{"formula": "InGaZnO4 (amorphous, low density, 5.24 g/cm³)", "case": "O atom (bonded to 1 In and 2 Zn; 2.15 Å from the defect) at interstitial H (charge +1; as a hydroxyl; nearest metals Zn at 2.5 Å, In at 2.7 Å, Zn at 3.0 Å, Zn at 3.1 Å and Ga at 3.4 Å)", "xc": "LAK on r2SCAN geometries", "remark": "such values missed their lab check; a learned potential made the glass; includes a lasting rearrangement of the glass; the sign means little, as η is near 1", "quadrupole coupling C_Q of ¹⁷O [MHz]": -2.19}
{"formula": "amorphous phase of In-Ga-Zn-O with 5:1:6 cation stoichiometry", "case": "O atom (bonded to 1 In and 2 Zn; 3.55 Å from the defect) at an O vacancy (charge 0; the missing O was bonded to 2 In and 2 Zn; nearest metals In at 1.8 Å, In at 1.9 Å, Zn at 2.0 Å, Zn at 2.6 Å and Ga at 3.7 Å)", "xc": "LAK on r2SCAN geometries", "remark": "such values missed their lab check; a learned potential made the glass", "quadrupole coupling C_Q of ¹⁷O [MHz]": 2.43}
{"formula": "a-InZnO (In:Zn = 1:2)", "case": "O atom (bonded to 2 In and 2 Zn; 3.19 Å from the defect) at interstitial H (charge -1; as H on metal; nearest metals Zn at 1.7 Å, Zn at 1.8 Å, In at 2.9 Å, Zn at 3.0 Å and Zn at 3.2 Å)", "xc": "HSE06 on r2SCAN geometries", "remark": "such values missed their lab check; a learned potential made the glass; usually not the lowest form at this charge", "quadrupole coupling C_Q of ¹⁷O [MHz]": -2.67}
{"formula": "amorphous phase of In-Ga-Zn-O with 1:1:2 cation stoichiometry", "case": "O atom (bonded to 3 In and 1 Zn; 2.56 Å from the defect) at an O vacancy holding one H (charge -1; as H on metal; the missing O was bonded to 1 In, 1 Ga and 2 Zn; nearest metals In at 1.6 Å, Ga at 1.6 Å, Zn at 2.5 Å, Ga at 2.9 Å and Zn at 2.9 Å)", "xc": "DFT-r2SCAN", "remark": "such values missed their lab check; a learned potential made the glass; metals trap two of the electrons, and in HSE06 such forms are almost never as stable as charge +1; the sign means little, as η is near 1", "quadrupole coupling C_Q of ¹⁷O [MHz]": -1.95, "field-gradient asymmetry η": 0.97}
{"formula": "a-InZnO (In:Zn = 1:5)", "case": "O atom (bonded to 1 In and 3 Zn; 3.89 Å from the defect) at interstitial H (charge +1; as a hydroxyl; nearest metals Zn at 2.4 Å, Zn at 2.4 Å, Zn at 2.5 Å, Zn at 2.8 Å and Zn at 2.8 Å)", "xc": "DFT-r2SCAN", "remark": "such values missed their lab check; a learned potential made the glass", "quadrupole coupling C_Q of ¹⁷O [MHz]": 3.40, "field-gradient asymmetry η": 0.73}
{"formula": "amorphous phase of In-Ga-Zn-O with 1:3:2 cation stoichiometry", "case": "O atom (bonded to 2 In and 2 Ga; to 2 In and 1 Ga without the defect; 3.13 Å from the defect) at interstitial H (charge +1; as a hydroxyl; nearest metals Zn at 2.3 Å, In at 2.6 Å, Ga at 2.8 Å, Zn at 2.9 Å and Ga at 2.9 Å)", "xc": "DFT-r2SCAN", "remark": "such values missed their lab check; a learned potential made the glass; includes a lasting rearrangement of the glass", "quadrupole coupling C_Q of ¹⁷O [MHz]": 2.14, "field-gradient asymmetry η": 0.20}
{"formula": "amorphous phase of In-Ga-Zn-O with 2:1:3 cation stoichiometry", "case": "O atom (bonded to 4 Zn; 3.41 Å from the defect) at an O vacancy (charge 0; the missing O was bonded to 2 In and 1 Zn; nearest metals In at 1.7 Å, In at 2.2 Å, Zn at 2.4 Å, In at 3.0 Å and In at 3.1 Å)", "xc": "DFT-r2SCAN", "remark": "such values missed their lab check; a learned potential made the glass", "quadrupole coupling C_Q of ¹⁷O [MHz]": -2.10, "field-gradient asymmetry η": 0.71}
{"formula": "a-InGaO (In:Ga = 2:1)", "case": "O atom (bonded to 2 In and 1 Ga; 3.00 Å from the defect) at interstitial H (charge -1; as H on metal; nearest metals Ga at 1.6 Å, In at 2.5 Å, In at 2.8 Å, In at 3.0 Å and Ga at 3.2 Å)", "xc": "HSE06 on r2SCAN geometries", "remark": "such values missed their lab check; a learned potential made the glass; usually not the lowest form at this charge", "quadrupole coupling C_Q of ¹⁷O [MHz]": 4.83}
{"formula": "a-InZnO (In:Zn = 2:1)", "case": "O atom (of a hydroxyl; neighbours In at 2.16 Å (which has 6 O), In at 2.17 Å (5 O), In at 2.33 Å (5 O); H at 0.990 Å; 0.99 Å from the defect) at interstitial H (charge +1; as a hydroxyl; nearest metals In at 2.6 Å, In at 2.6 Å, In at 2.7 Å, Zn at 2.8 Å and Zn at 2.9 Å)", "xc": "HSE06 on r2SCAN geometries", "remark": "such values missed their lab check; a learned potential made the glass", "quadrupole coupling C_Q of ¹⁷O [MHz]": -5.22, "field-gradient asymmetry η": 0.43}
{"formula": "amorphous Ga-Zn oxide (Ga:Zn = 5:1)", "case": "O atom (bonded to 3 Ga and 1 Zn; 2.68 Å from the defect) at interstitial H (charge -1; as H on metal; nearest metals Ga at 1.6 Å, Ga at 1.7 Å, Ga at 2.8 Å, Ga at 3.0 Å and Ga at 3.1 Å)", "xc": "DFT-r2SCAN", "remark": "such values missed their lab check; a learned potential made the glass; usually not the lowest form at this charge", "quadrupole coupling C_Q of ¹⁷O [MHz]": -2.36, "field-gradient asymmetry η": 0.82}
{"formula": "a-GaZnO (Ga:Zn = 1:2)", "case": "O atom (bonded to 1 Ga and 3 Zn; 2.93 Å from the defect) at interstitial H (charge -1; as H on metal; nearest metals Ga at 1.6 Å, Ga at 2.4 Å, Zn at 3.0 Å, Zn at 3.2 Å and Zn at 3.3 Å)", "xc": "LAK on r2SCAN geometries", "remark": "such values missed their lab check; a learned potential made the glass; usually not the lowest form at this charge; includes a lasting rearrangement of the glass", "quadrupole coupling C_Q of ¹⁷O [MHz]": -1.24}
{"formula": "amorphous Ga2O3", "case": "O atom (bonded to 3 Ga at 1.83 to 1.92 Å) (the higher in coupling of 2 such), defect-free, quenched sample 5", "xc": "HSE06 on r2SCAN geometries", "remark": "such values missed their lab check; a learned potential made the glass", "quadrupole coupling C_Q of ¹⁷O [MHz]": 6.40}
{"formula": "amorphous phase of In-Ga-Zn-O with 2:3:1 cation stoichiometry", "case": "O atom (bonded to 1 In and 2 Ga at 1.86 to 2.20 Å), pristine, quenched model 6", "xc": "HSE06 on r2SCAN geometries", "remark": "such values missed their lab check; a learned potential made the glass", "quadrupole coupling C_Q of ¹⁷O [MHz]": 6.04}
{"formula": "amorphous In-Ga-Zn oxide (In:Ga:Zn = 3:1:2)", "case": "O atom (bonded to 2 In and 2 Zn; 3.84 Å from the defect) at interstitial H (charge +1; as a hydroxyl; nearest metals In at 2.5 Å, Ga at 2.5 Å, In at 2.6 Å, In at 2.7 Å and Zn at 2.8 Å)", "xc": "HSE06 on r2SCAN geometries", "remark": "such values missed their lab check; a learned potential made the glass", "quadrupole coupling C_Q of ¹⁷O [MHz]": -2.37}
{"formula": "a-GaZnO (Ga:Zn = 2:1)", "case": "O atom (bonded to 3 Ga; 2.62 Å from the defect) at an O vacancy holding one H (charge -1; as H on metal; the missing O was bonded to 2 Ga and 1 Zn; nearest metals Zn at 1.8 Å, Ga at 1.8 Å, Ga at 2.4 Å, Ga at 3.0 Å and Ga at 3.2 Å)", "xc": "LAK on r2SCAN geometries", "remark": "such values missed their lab check; a learned potential made the glass; it may ionize in a larger cell; metals trap two of the electrons", "quadrupole coupling C_Q of ¹⁷O [MHz]": 4.98}
{"formula": "amorphous In2O3", "case": "O atom (bonded to 4 In; 3.13 Å from the defect) at interstitial H (charge +1; as a hydroxyl; nearest metals In at 2.6 Å, In at 2.7 Å, In at 2.8 Å, In at 2.9 Å and In at 2.9 Å)", "xc": "DFT-r2SCAN", "remark": "such values missed their lab check; a learned potential made the glass; the sign means little, as η is near 1", "quadrupole coupling C_Q of ¹⁷O [MHz]": 1.69, "field-gradient asymmetry η": 0.98}